{"compound": "Ir", "space_group": "Fm-3m", "system": "brittle cleavage along a (111) sheet of Cd solutes occupying Ir lattice sites, 1 Cd per 4 primitive in-plane unit cells (planar density 3.91 × 10¹⁴ cm⁻²), electrically neutral cell, fracture plane between layers initially 2.22 Å apart", "method": "RPBE on rescaled r²SCAN geometries", "remark": "the same calculation in r2SCAN missed its lab check", "change in relaxed ideal work of fracture per Cd atom (energy at the new surface minus that in the bulk, negative if embrittling) [eV]": -1.53, "relative change in relaxed work of separation with respect to the pure crystal [%]": -22.6}